ordered MoSe1.25Te0.75 in Cm by PBE+D3(BJ) (remark: doubtful) -> mean electron effective mass 0.55 electron masses